First-principles data

At the HSE06 level, Mg3Cu6AlGa2 in C2/m shows a density of states within about 0.4 eV of the Fermi level of 0.208 states/eV per atom, a highest zone-centre vibration of the computed cell of 313.6 cm⁻¹ and an energy of mixing from MgCu2Ga and MgCu2Al in the P4/mmm structure of 3.018 meV/atom. According to HSE06, orthorhombic InGaPAs in No. 25 has a calculated band gap of 1.11 eV. Measurements on unstrained Fe (phase not stated) find a band gap of 0 eV (a metal, no gap). According to optB86b-vdW, A15 Fe in No. 223 (biaxially strained by -1.2% in the (001) plane) has a calculated band gap of 0.00 eV. According to r²SCAN, monoclinic Zr$_3$S$_4$Se$_2$ in No. 8 has a calculated band gap of 1.01 eV. At the SevenNet-l3i5 (machine-learned potential) level, orthorhombic InBiO$_4$ in No. 65 (biaxially strained by -0.75% in the (001) plane) shows a lowest optical phonon at the zone centre (negative if imaginary) of 70.98 cm⁻¹. According to rev-vdW-DF2, tetragonal CdSc$_2$InN in No. 123 has a volume of 18.2 Å³/atom. At the PBEsol on HSE06 bands + SOC level, rhombohedral AlBN$_2$ in No. 160 (+2.25% [1-100]/[0001] shear strain) shows an electron mobility at 300 K (mean over directions) of 257.0 cm²/(V s). At the r²SCAN level, monoclinic CaMo$_2$O$_5$ in No. 11 (biaxially strained by +1.5% in the (100) plane) (remark: without LO-TO splitting) shows a highest zone-center phonon of 845 cm-1.